water-phase oxidation of Si-Si in the silicon model cluster SiHF2-SiH3 by H2O2 with the F⁻ anion, nonconcerted oxidation, 3 additional explicit H₂O, 1 M preformed etchant complex by B3LYP-D4/C-PCM (remark: this method missed its lab check) -> Gibbs energy rise at 25 °C (between the two points that set ωB97M-V's barrier) 42.9 kJ/mol
cleavage of the Mo–O bond by H3PO4 in water for the MoO2(OH)-OMoO2OH cluster model of MoO3, no added explicit waters, c(etchant) = 1 mol dm⁻³, path starting with coordination of the new group to the metal by B3LYP-D4/C-PCM (remark: this method missed its lab check; the metal has fewer neighbors than in many solids, so may react far more easily than its film; the metal may hold too few waters; ωB97M-V's barriers on metals are below measured ones; forms with a further bridge, which can be much lower, were left out) -> Gibbs energy rise at 25 °C (between the two points that set ωB97M-V's barrier) 33.1 kJ/mol
breaking of the silicon–silicon bond in SiF3-Si(SiH3)2GeH3 (a molecular model of SiGe) by the OH⁻ ion in water, microsolvated by 3 extra waters, 1 mol/L etchant, associative route by B3LYP-D4/C-PCM (remark: this method missed its lab check) -> Gibbs energy rise at 25 °C (between the two points that set ωB97M-V's barrier) 74.3 kJ/mol
Ge–Si oxidation by ClO⁻(aq) in SiGe modeled as the GeH2(OH)-SiH3 cluster, stepwise oxidation mechanism, 3 additional explicit waters, etchant concentration 1 mol/L by B3LYP-D4/C-PCM (remark: this method missed its lab check; only the oxidant's O transfer was searched, and its Cl transfer may be much faster; ωB97M-V's barriers for Ge and SiGe are far above those from measured etch rates) -> Gibbs energy rise at 25 °C (between the two points that set ωB97M-V's barrier) 51.4 kJ/mol